Simulation summary

Q: What does PBEsol give for an As1 Bi1 Sr1(001) slab (Cmcm, no. 63) (4.3 Å thick)?
A: The vacuum work function is 3.8 eV.

Task: estimate the HSE12 result for an As1 Sb2 Sn3(001) slab (I4/mmm, no. 139) (17.9 Å thick) (remark: doubtful).
Answer: vacuum work function 4.3 eV